Calculated properties

bare monoclinic HfO2(-111), ordered monolayer of the alcohol C4H10O (R-OH → RO* + H*, R = butyl, H* on a surface anion), 4.58 molecules per nm², 2 per cell by rev-vdW-DF2 (remark: this kind of calculation missed its lab check; such changes were mostly too negative; protons moved, so the layer isn't quite the equation's product) → work function shift ΔΦ on coating (vacuum-level step, excluding band bending) -1.55 eV